formula  theory  remark  log10 of the forward rate constant in s⁻¹ (200 °C)  log10 of the forward rate constant in s⁻¹ (300 °C)  log10 of the forward rate constant in s⁻¹ (400 °C)  log10 of the backward rate constant in s⁻¹ (300 °C, per site at unit coverages)
reaction RuO(EtCp)* → RuO* + (EtCp)* on Ru(0001)  harmonic transition-state theory on r²SCAN+rVV10//rev-vdW-DF2  the same calculation in rev-vdW-DF2 missed its lab check on barriers; DFT didn't follow the whole path  1.1  3.1  4.4  1.2